Calculated properties

We ran harmonic transition-state theory on RPBE//rev-vdW-DF2 on the reaction Rh(MeCp)(chd)* → Rh(cyclo[C(CH2)CHCHCHCH])(chd)* + H* on Rh(111) precovered with 10.2 H per nm² (1.57 nm² cell, chd: 1,3-cyclohexadiene) (remark: any barrier to entering the layer is left out; may be too fast, as any rise to the separated fragments isn't counted) and found that its log10 of the reaction probability per collision from the gas (300 °C, if the layer doesn't block it) is -15.0.
When the dissociation of adsorbed NH3 into adsorbed NH2 and H on Ru(10-15) with 1.8 preadsorbed Cp ligands per nm² (slab cell with a surface area of 1.69 nm²) is calculated with harmonic transition-state theory on r²SCAN+rVV10//rev-vdW-DF2 (remark: the same calculation in rev-vdW-DF2 missed its lab check on clean surfaces' barriers; any barrier to entering the layer is left out), the log10 of the reaction probability per collision from the gas (300 °C, if the layer doesn't block it) is -0.1.
We ran harmonic transition-state theory on r²SCAN+rVV10//rev-vdW-DF2 on chd* → cyclo[CH2CHCHCHCHCH]* + H* on Mo(110) at a PF3 precoverage of 3.6 nm⁻² (1.12 nm² cell, chd: 1,3-cyclohexadiene) (remark: the same calculation in rev-vdW-DF2 missed its lab check on clean surfaces' barriers; any barrier to entering the layer is left out; may be too fast, as any rise to the separated fragments isn't counted) and found that its log10 of the reaction probability per collision from the gas (300 °C, if the layer doesn't block it) is 0.0.